## luzonite Ga3AlAs4 [P-43m], Mo at the Al position (Mo_Al), an ordered alloy
DD-RSH-CAM results
shortest Mo–As bond length, q = +1: 2.46 Å
Mo displacement from the ideal lattice site, charge state +1: 0.02 Å
shortest Mo–As bond length, q = 0: 2.49 Å
Mo displacement from the ideal lattice site, charge state 0: 0.15 Å
shortest Mo–As bond length, q = -1: 2.52 Å
Mo displacement from the ideal lattice site, charge state -1: 0.05 Å